Computed values

* orthorhombic YWN3 (yttrium tungsten nitride) [Pnma], N-site O: the study of a defect in HSE06 (with r2SCAN's lattice and size correction) HSE06 oxygen donor ionization energy 0.71 eV, defect acceptor charge transition level (CTL) relative to EV from the HSE06 hybrid functional 3.09 eV, HSE06 depth of the defect's deepest level from the nearer band edge 0.71 eV